crystal, method, interfacial spacing d [Å]
interface between CuPd(110) and yttrium tantalate (010) (M′-fergusonite type), r2SCAN+rVV10, 2.12
Cu(111) on GeO2(0001) (quartz structure), r2SCAN+rVV10, 2.88
interface between nickel(001) and lithium niobate (112̄0) (lithium niobate type), r2SCAN+rVV10, 1.56
interface between zinc(0001) and yttrium disilicate (110) (thortveitite type), r2SCAN+rVV10, 2.41